4H-SiC (P63mc), Cl on C's site next to P on Si's site, 4H polytype, charge -1, spin 1/2, on the hexagonal site of C and the quasi-cubic site of Si, about C1 symmetry, nucleus: Cl with 2 Si at 2.11 to 2.41 Å, part of the defect, 2.41 Å from the atom with the most spin by PBEsol on HSE06 geometries (remark: the isotropic part lacks core polarization; in a test radical the isotropic part was over 25% off the all-electron value) → ³⁵Cl isotropic HFCC 24.1 MHz, ³⁵Cl dipolar hyperfine constant T (A∥ = a_iso + 2T) 2.85 MHz